Nb (Im-3m), Mn hopping between interstitial positions by optB86b-vdW on r2SCAN geometries (remark: the same calculation in r2SCAN missed its lab check; a lower path may be missing) → highest saddle-point energy relative to the substitutional solute 2.28 eV
Ta (P42/mnm), Mn hopping between interstitial positions by PBEsol on r2SCAN geometries (remark: the same calculation in r2SCAN missed its lab check) → highest saddle-point energy relative to the substitutional solute 3.01 eV